First-principles data

Task: estimate the r2SCAN+rVV10 result for a 3-atom Ti cluster on monolayer MoTe2 (lowest flat-lying form).
Answer: shortest Ti-Ti distance within the cluster 2.64 Å, shortest distance to a surface Te atom 2.58 Å, net Bader charge on the cluster 2.09 e, net Hirshfeld spin moment on the cluster 0.0 μB and adhesion energy against the free cluster frozen in this shape (positive if bound) 4.60 eV